| crystal | symmetry | system | method | remark | result |
|---|---|---|---|---|---|
| amorphous InGaZnO4 of low density (5.24 g/cm³) | - | Ga atom (bonded to 4 O; 2.68 Å from the defect) at an O vacancy holding two H (charge 0; as two H on metals; the missing O was bonded to 2 Ga and 1 Zn; nearest metals Zn at 1.7 Å, Ga at 2.0 Å, Ga at 2.7 Å, Zn at 2.8 Å and Zn at 3.5 Å) | HSE06 on r²SCAN geometries | such values missed their lab check; a learned potential made the glass; includes a lasting rearrangement of the glass; the sign means little, as η is near 1 | quadrupole coupling C_Q of ⁷¹Ga 30.1 MHz |
| Si0.5Ge0.5(100)-(2×1), with one H on each dimer atom, then modified (H replaced by Cl: 6.5 per nm²) | - | recoil ejection of Cl from the surface, chlorine at the very top of the slab, attached through 1 Cl–Ge bond, recoiling perpendicularly outward, 0 K, 1.22 nm² cell | r²SCAN+rVV10 on r²SCAN geometries | not checked against measurements | frozen-atom removal energy (to take neutral Cl far away with every atom frozen) 3.67 eV |
| nitrided SiO₂ layer on the basal faces of 4H-SiC | - | C atom (bonded to 4 Si at 1.72 to 1.85 Å; 7.1 Å from the defect's centre; 1.8 Å into the 4H-SiC from the interface at the Si face (0001) of 4H-SiC) at interstitial H (charge -1; 5.3 Å into the amorphous SiO2 from the interface at the Si face (0001) of 4H-SiC) in a stack | r²SCAN ΔSCF on HSE06 geometries | atoms' shifts narrowly missed their lab check; one small model of the interface; atoms move off their sites | core-level C 1s binding-energy shift (relative to the same atom without the defect) -0.24 eV |
| gaseous SeHF | - | name: fluorohydridoselenium | binary-encounter-Bethe (BEB) theory on Hartree-Fock orbitals with an ωB97M-V threshold | not checked against measurements | peak total electron-impact ionization cross section 5.06 Å²; electron energy at the peak of the ionization cross section 77 eV |
| the aqueous conversion of [Cr(H2O)6]²⁺ (octahedral, quintet) to [Cr(H2O)5]²⁺ (square pyramidal, quintet) | - | balanced by liquid water | ωB97M-V/SMD//B3LYP-D4 with no outer waters | not checked against measurements | standard Gibbs energy change at 25 °C 4.2 kJ/mol |
| α-quartz SiO₂(0001) with 9.7 OH per nm², all in geminal Si(OH)2 pairs | - | etch step (*O)SiF3 + CF2(g) → SiF3-CF2-*O (CF2 inserting into the Si-O back bond; once the site has reacted with 1 HF), 1.44 nm² slab cell | r²SCAN+rVV10 | - | zero-point correction to the activation barrier (from the adsorbed state) 0.05 eV; zero-point correction to the transition-state energy (relative to the separated reactants) 0.10 eV; zero-point correction to the adsorption energy before reaction 0.04 eV; zero-point correction to the reaction energy (from the separated reactants to the product) 0.12 eV |
| clean α-Al₂O₃(0001) surface | - | Si atom (in C2H7Si; bonded to H and 2 C, and to O of the surface) of reacted SiHMe3 (split into C2H7Si (on Al and O) and CH3 (on Al)), at a coverage of 0.73/nm² | PBEsol ΔSCF on r²SCAN+rVV10 geometries | its lab check passed, but had no case like this; other products may be lower | core-level Si 2p3/2 binding energy (from the vacuum level of the adsorbate-free surface, calibrated to one measured line) 106.75 eV |
| Si (Fd-3m) with Al on 0.781% of the Si sites (3.9×10²⁰ cm⁻³) | - | periodic array of neutral dopants, at the undoped r2SCAN lattice, no spin-orbit coupling | HSE06 on r²SCAN geometries | this method missed its lab check | calculated change in the band gap on doping (between the host-like band edges) -0.074 eV |
| orthorhombic TaPt₂ | Cmcm | DFT structure at the r2SCAN level, a axis longest and c shortest | HSE06 + Boltzmann transport with a constant mean free path | the same calculation in r2SCAN missed its lab check | apparent carrier density from the size of the mean Hall coefficient at 295 K 4.39 ×10²² cm⁻³; Hall mobility at 295 K per nm of mean free path 0.854 cm²/(V s) |
| gas-phase reaction SiH2(NHtBu)2 + H2O → SiH(NHtBu)2(OH) + H2 | - | - | CCSD(T)//PBE0-D3(BJ) | - | reaction enthalpy at 298 K -102.6 kJ/mol |
| gas-phase reaction GeMe3(acac) → GeMe2(acac) + Me | - | acac: acetylacetonato | a collision-limit estimate on ωB97M(2)//PBE0-D3(BJ) | not checked against measurements | log10 of an upper bound on the high-pressure rate constant in s⁻¹ (200 °C) -9.9; log10 of an upper bound on the high-pressure rate constant in s⁻¹ (300 °C) -5.1; log10 of an upper bound on the high-pressure rate constant in s⁻¹ (400 °C) -1.7 |
| orthorhombic NiSi | Pnma | substrate-free layer, 0.77 nm thick, parallel to the (100) plane, slab of 12 atomic layers cleaved to leave Si 0.87 Å above the underlying Ni plane on each face, upper face carrying an ordered array of 5.4 H adatoms per nm² | r2SCAN | - | density of states at the Fermi level (per atom of the conductor) 0.691 states/(eV atom) |
| a vacancy of O at the 180° domain wall on (100) in tetragonal PbTiO3 | - | with a and b clamped to SrTiO3, charge +2, defect at (0.5, 0.5, 0) of the non-polar parent's cell, one defect per 145 Å² of wall, wall moving held flat | r²SCAN+rVV10 | not checked against measurements; uncorrected for its images' field, which can attract the wall | barrier for the wall to step through the defect (easier direction) 0.479 eV; barrier for the wall to step through the defect (harder direction) 0.479 eV; highest overall climb for the wall to pass the defect (easier direction) 1.079 eV; highest overall climb for the wall to pass the defect (harder direction) 1.080 eV |
| gas-phase reaction CoCp2 → CoCp + Cp | - | - | ωB97M-V//PBE0-D3(BJ) | not checked against measurements; unsure, as CCSD(T) disagrees; a ground state's spin is unsure | reaction enthalpy at 298 K 347.8 kJ/mol |
| Ag adatom on free-standing monolayer 2H-MoSe₂ | - | - | r²SCAN+rVV10 + SOC | such values missed their lab check | transition level above valence band (+1/0) 0.61 eV; transition level below conduction band (+1/0) 0.85 eV; transition level relative to the vacuum level (+1/0) -4.87 eV; transition level above valence band (0/-1) 1.70 eV; transition level below conduction band (0/-1) -0.24 eV; transition level relative to the vacuum level (0/-1) -3.78 eV |
| o-Hf₀.₅Zr₀.₅O₂(100) on a-SiO₂ | - | Zr atom (bonded to 7 O at 2.09 to 2.64 Å and 1 H at 2.15 Å; bonded to the added H; 3.6 Å into the orthorhombic Hf0.5Zr0.5O2 from the interface) at interstitial H (charge -1; 4.1 Å into the orthorhombic Hf0.5Zr0.5O2 from the interface) in a stack | HSE06 ΔSCF | atoms' shifts narrowly missed their lab check; one small model of the interface; the alloy is an ordered stand-in | core-level Zr 3d binding-energy shift (relative to the mean line inside the orthorhombic Hf0.5Zr0.5O2 without the defect) -0.27 eV |
| GaN | - | P-on-N substitution next to H in an interstitial position, charge 0, spin 1/2, about Cs symmetry, nucleus: Ga with 3 N at 1.92 to 1.94 Å, 1 H at 2.09 Å and 1 P at 2.24 Å, 2.09 Å from the atom with the most spin | DD-PBE0 on HSE06 geometries | this charge is never the stable one; the isotropic part lacks core polarization | isotropic ⁶⁹Ga hyperfine coupling a 144 MHz; axial ⁶⁹Ga hyperfine coupling b (A∥ = a + 2b) 11.5 MHz |
| β-Si₃N₄ | - | C-on-N substitution next to an O-on-N substitution, most stable configuration of each charge state | r2SCAN | the pair may not be bound; not checked against measurements | transition level above valence band (+1/0) 0.68 eV; pressure coefficient of the transition level's height above the valence band (+1/0) -3 meV/GPa; pressure coefficient of the transition level's depth below the conduction band (+1/0) 17 meV/GPa |
| gaseous indium tribromide (InBr3) | - | In atom (bonded to 3 Br), molecule in isolation | PBEsol ΔSCF on r²SCAN+rVV10 geometries | its lab check passed, but lacked some of these elements; its calibration, in a metal, may not carry over | core-level In 3d5/2 binding energy (from the vacuum level, calibrated to one measured line) 452.78 eV |
| F_O in amorphous In-Ga-Zn-O (In:Ga:Zn = 4:2:3) | - | at an O site with original In–O bond lengths of 2.05, 2.10 and 2.11 Å, E_F at the CBM, referenced to ½F₂ and ½O₂ | HSE06 (relaxed in HSE06) | a learned potential made the glass; not checked against measurements; one site in one model | formation energy (charge +1) -1.07 eV; formation energy (charge -1) 0.23 eV |
| amorphous HfO2 with 6.7 F per nm² | - | etch step *HfF4 + *O + HF(g) + H2O(g) → *HfF4-F + *O-H + H2O(g) (HF splitting its H-F bond over HfF4 and O, with H2O as the proton's relay), at a site where one Hf atom starts bonded to O at 1.96, O at 2.03, O at 2.03, F at 2.16, F at 2.18, F at 2.25, F at 2.43 Å, 1.19 nm² cell | rev-vdW-DF2//r²SCAN+rVV10 | not checked against measurements; a barrierless path may exist; a higher saddle may lie on the way; one patch of a glass that a learned potential made; one site of one small amorphous model; other bonds change too; the saddle covers only a later part of the step; the surface is metastable, as it has a lower form | overall barrier (largest rise from any state to a later one, desorption included) 0.58 eV |
| amorphous In-Ga-Zn oxide (In:Ga:Zn = 5:1:3) | - | H atom (neighbours In at 1.89 Å (which has 5 O), In at 2.16 Å (5 O); nearest O at 2.76 and 2.83 Å; H at 1.79 Å) at an O vacancy holding two H (charge +2; as one H on metal and a hydroxyl; the missing O was bonded to 3 In and 1 Zn; nearest metals In at 2.0 Å, In at 2.5 Å, In at 2.6 Å, Zn at 2.6 Å and In at 3.6 Å) | LAK on r²SCAN geometries | such values missed their lab check, which had only other elements; a learned potential made the glass | quadrupole coupling C_Q of ²H 0.046 MHz; field-gradient asymmetry η 0.19 |
| Ti(NMe2)4 adsorbed on bare Si(100), with buckled dimers (p(2×2)) | - | molecular adsorption, coverage 0.85 nm⁻² | rev-vdW-DF2//r²SCAN+rVV10 | the same calculation in r2SCAN+rVV10 missed its lab check; partly dissociated, with a bond stretched by over 18% | adsorption energy (negative if bound) -3.18 eV |
| a-InGaZnO (In:Ga:Zn = 1:4:1) | - | Ga atom (bonded to 4 O at 1.82 to 1.93 Å), defect-free quenched configuration #2 | r²SCAN with semicore states | such values missed their lab check; a learned potential made the glass; the sign means little, as η is near 1 | quadrupole coupling C_Q of ⁷¹Ga -25.0 MHz |
| cation–anion co-doped tetragonal HfO₂ (P42/nmc) with Nb on 6.25% of cation sites and N on 3.12% of anion sites | - | unstressed, disorder represented by a single Hf₃₀Nb₂O₆₂N₂ quasirandom cell | PBEsol | the same calculation in r2SCAN+rVV10 missed its lab check; the tetragonal cell has distorted in this method | energy relative to the polar Pca21 phase 63.7 meV per formula unit |
| CH adsorbed on Si-terminated tetragonal WSi₂(112) | - | slab cell with a surface area of 1.24 nm² | rev-vdW-DF2 | - | work function (0.8 per nm²) 4.48 eV; mean Bader charge per adsorbate (0.8 per nm²) -1.68 e; work function (3.2 per nm²) 4.17 eV; mean Bader charge per adsorbate (3.2 per nm²) -1.70 e; work function (9.6 per nm²) 3.33 eV; mean Bader charge per adsorbate (9.6 per nm²) -1.80 e |
| N on O's site in amorphous In-Zn oxide (In:Zn = 2:1) | - | at an O site originally bonded to Zn at 1.94 Å, Zn at 2.03 Å, In at 2.19 Å, In at 2.20 Å, Fermi level at the conduction band minimum, against ½N2 and ½O2 | DD-PBE0 | a learned potential made the glass; not checked against measurements, and a related check on crystals missed; one site in one model | formation energy (charge +1) 5.50 eV; formation energy (charge -1) 3.97 eV |
| reaction of adsorbed NH₃ with adsorbed O to form adsorbed NH₂ and OH on silicon-terminated RhSi(011) (MnP-type structure with b < a < c) | - | - | rev-vdW-DF2 | not checked against measurements | reaction energy (each species adsorbed separately) -1.10 eV |
| CC(O)CHCO/Rh(211) | - | - | rev-vdW-DF2 | - | net Bader charge on the adsorbate -0.97 e; work function change on adsorption (one adsorbate per 1.07 nm²) 0.04 eV; highest harmonic wavenumber of the adsorbate 3103 cm-1 |
| Ca_i in amorphous Al₂O₃ | - | q = +2, mean over supercells | HSE06 on r²SCAN geometries | not checked against measurements; a learned potential made the glass; may be too low, as a lower state was found | barrier to migrate 10 Å from its lowest site 3.95 eV |
| TiO₂ (anatase, 8 f.u. cell, 1 Ce in place of Ti) | - | stress-free, space group Cmm2, the ideal anatase cell's axes a ≤ b | LDA | not checked against measurements; functionals give different space groups; includes local shifts around the defects | mean polar displacement of Ti along a 0.000 Å; mean polar displacement of Ti along b 0.000 Å; mean polar displacement of Ti along c 0.054 Å |
| monoclinic ScAl₇N₈ | Cm | As-on-N substitution, ordered alloy, lattice site 2a, coordination shell Al ×4 at avg. 1.94 Å, best-case growth for forming this defect, Δμ(As) = 0 eV, Δμ(N) = -1.17 eV w.r.t. the pure elements | r²SCAN with HSE06 band edges | the host itself is unstable; the chemical potentials are unsure; an unsure finite-size correction; not checked against measurements | formation energy with Fermi level at valence band top (charge +5) -0.45 eV; formation energy with Fermi level at valence band top (charge +4) 0.29 eV; formation energy with Fermi level at valence band top (charge +3) 0.27 eV |